With DFT-r2SCAN, we obtain for Cs3AuSeS (space group R3c) an electron effective mass of 0.46 m_0.
With DFT-HSE06, we obtain for Al₃GaN₃As (space group P3m1, #156) ((0001) biaxial strain, ε = -0.8%) a lowest ω_opt(Γ) (< 0 if imaginary) of 63.94 cm-1.
With HSE03+SOC, we obtain for AgGeBi (space group P3m1, #156) (remark: without LO-TO splitting) an ω_max(Γ) of 165 cm-1.
Calculations on SnHf₂S₂Se₄ (space group P3m1, #156) ((0001) biaxial strain, ε = +1.5%) with HISS yield a calculated smallest direct gap of 2.417 eV.
Calculations on TiNaSe₂ (space group I-4m2, #119) with DFT-HSE06 yield an elastic constant C11 of 60.21 GPa, an elastic constant C12 of 6.32 GPa, an elastic constant C13 of 17.67 GPa, an elastic constant C33 of 64.61 GPa, an elastic constant C44 of -10.62 GPa and a maximum site-projected spin moment of 0.940 μ_B.
With DFT-HSE06, we obtain for SrLiP (space group P6₃/mmc, #194) a D_calc of 3.148 g/cm^3, an average nearest-neighbor distance of 2.753 angstrom, an a of 4.361 angstrom, a length of lattice vector c of 8.039 angstrom and an avg. NN distance at the P site (3 neighbors) of 2.518 angstrom.
Calculations on W₃TaC₂N₂ (space group P3m1, #156) with PET-OMAD-S (machine-learned potential) yield a formation energy of -0.34 eV per atom.
With RS-DDH, we obtain for SnSi₅C₆ (space group P3m1, #156) a calculated energy band gap of 1.60 eV.
Calculations on GaK₄Br₅ (space group I4, #79) ((001) biaxial strain, ε = +2%) with DFT-r2SCAN yield a lowest ω_opt(Γ) (< 0 if imaginary) of 29.92 cm-1, a ⟨ε∞⟩ of 2.803, a directionally averaged long-wavelength refractive index of 1.674 and a ne − no of 0.020.
Calculations on Sn₂SrTe₃ (space group P-3m1, #164) with DFT-r2SCAN yield a formation energy of -0.81 eV per atom.
Calculations on W₂Pd₂TiHf (space group Imm2, #44) (+2.25% [010] uniaxial strain) with DFT-r2SCAN yield an average DOS within approximately ±0.2 eV of the Fermi level of 1.064 states/eV per atom, an elastic strain energy of 7.084 meV/atom and a uniaxial tensile stress (negative in compression) of 5.306 GPa.
With DFT-r2SCAN, we obtain for RhSrKH₆ (space group F-43m, #216) a formation energy of -0.57 eV per atom.
Calculations on Zn4AuCu (space group P4/mmm) with PET-MAD-S 1.6 (machine-learned potential) yield a V/N of 14.1 A^3/atom.
With DFT-HSE06, we obtain for PtAg₃Mg₄Sb₄ (space group P-43m, #215) a calculated energy band gap of 0.00 eV.
Calculations on AlGaBaTe₄ (space group P4/nbm, #125) with PET-OMat-S+D3(BJ) (machine-learned potential) (remark: without LO-TO splitting) yield an ω_max(Γ) of 326 cm-1.
With r2SCAN+D4, we obtain for MgInAlSe2S2 (space group C2) an electron effective mass of 0.28 m_0.
Calculations on In₂LiNaTe₄ (space group I-4, #82) with DFT-PBEsol yield a lowest ω_opt(Γ) (< 0 if imaginary) of 30.37 cm-1, a ⟨ε∞⟩ of 6.803 and a directionally averaged long-wavelength refractive index of 2.608.
Calculations on V₂W₂Si₃Ge (space group Pm, #6) (fixed W₂Ti₂Si₃Ge cell) with r2SCAN+SOC yield an average DOS within approximately ±0.2 eV of the Fermi level of 0.669 states/eV per atom.
Calculations on PtAuScMg (space group P4mm, #99) with TM yield an in-plane ρλ product of 10.44 10⁻¹⁶ Ω m² and a ρλ figure of merit for c-axis transport of 8.265 10⁻¹⁶ Ω m².
With MACE-MPA-0 (machine-learned potential), we obtain for Au3Si (space group P63/mmc) a V/N of 17.6 A^3/atom.
With PET-OMat-S (machine-learned potential), we obtain for WNb₃C₂N₂ (space group Pmm2, #25) a formation energy of -0.54 eV per atom.
With DFT-PBEsol, we obtain for Rh₂NbHf₃ (space group P4/mmm, #123) an elastic constant C33 of 248.8 GPa, an elastic constant C44 of 66.13 GPa, an orientationally averaged unscreened plasma frequency of 4.522 eV, an in-plane Drude plasma frequency of 5.187 eV, a Drude plasma frequency for light polarized along c of 2.743 eV and an orientationally averaged ρλ figure of merit of 11.56 10⁻¹⁶ Ω m².
With DFT-PBEsol, we obtain for Rh₃Nb₂V (space group P4/mmm, #123) a formation energy of -0.41 eV per atom.
With DFT (LDA), we obtain for AlSc₃AsS₃ (space group Immm, #71) an average DOS within approximately ±0.4 eV of the Fermi level of 0.412 states/eV per atom and an energy relative to the composition-weighted average of Sc₄AsS₃ and Al₄AsS₃ in their I4/mmm forms of 46.51 meV/atom.
With DFT-r2SCAN, we obtain for AlScBiLaO₆ (space group R3, #146) a D_calc of 7.071 g/cm^3, an average nearest-neighbor distance of 2.028 angstrom, an a of 5.595 angstrom, a length of lattice vector c of 13.41 angstrom and an avg. NN distance at the Sc site (6 neighbors) of 2.090 angstrom.
Calculations on ScCsO₂ (space group R-3m, #166) with DFT-PBEsol yield an elastic constant C13 of 35.74 GPa, an elastic constant C33 of 206.7 GPa, an elastic constant C44 of 34.20 GPa, a Poisson's ratio (Hill) of 0.265, a vL (polycrystal) of 5.713 km/s and a polycrystalline shear wave velocity of 3.233 km/s.
Calculations on GaAl₂Ag₃Se₆ (space group C2, #5) with vdW-DF3-opt1 yield an electron effective mass of 0.06 m_0.
With vdW-DF-cx, we obtain for In₄SSe (space group C2/m, #12) (remark: without LO-TO splitting) an ω_max(Γ) of 179 cm-1.
With DFT-r2SCAN, we obtain for TiZnO₃ (space group P-1, #2) a calculated smallest direct gap of 3.696 eV. When TiZnO3 (R-3) is measured, the band gap is 3.1 eV.
With DFT-HSE06, we obtain for AlAg₂Na₂ (space group Immm, #71) a θD^el of 190.9 K.
Calculations on Sn₂HfSc₃C₂ (space group P3m1, #156) with DFT-HSE06 yield an average DOS within approximately ±0.2 eV of the Fermi level of 0.290 states/eV per atom.
Calculations on Sn5S2Te3 (space group Cm) with DFT-PBEsol yield an a of 7.452 angstrom, a cell length b of 4.301 angstrom, a length of lattice vector c of 17.55 angstrom, a D_calc of 6.205 g/cm^3, an average nearest-neighbor distance of 2.954 angstrom and a β (conventional cell) of 98.10 °.